First-principles data

Co₂NiSi₆ in I4/mmm (ε_biax = -2.4% in the (001) plane) was studied in DFT (PBEsol), where its electronic DOS in a window of about ±0.2 eV centered on the Fermi energy equals 0.247 states/eV per atom, its strain energy per atom equals 10.93 meV/atom and its mean biaxial stress (tension positive) equals -5.914 GPa. Within LAK, TaNbSe₈ in P422 is found to have a D(E_F) of 0.238 states/eV per atom.